SnPbSe4O12 (P-1, triclinic) by r2SCAN => D_calc 4.924 g/cm³, average distance from each atom to its closest neighbor 1.751 Å, lattice parameter along the a axis 4.882 Å, unit-cell parameter b 7.022 Å, unit cell dimension c 8.655 Å, average distance from Sn to its 6 nearest neighbors 2.055 Å
SrInO6I (P312, trigonal), on the lattice of RaInO6I by r2SCAN+D3(BJ)-ATM => static εr 13.5
La-Cu-Au compound LaCu2Au (P4/mmm, tetragonal) by r2SCAN => lowest Γ-point phonon frequency excluding acoustic modes (imaginary reported as negative) -93.06 cm⁻¹
Pb3Bi2S6 (lead bismuth sulfide) (R-3m, rhombohedral), on the lattice of Pb3Bi2Se6 by rVV10 => lowest Γ-point phonon frequency excluding acoustic modes (imaginary reported as negative) 13.16 cm⁻¹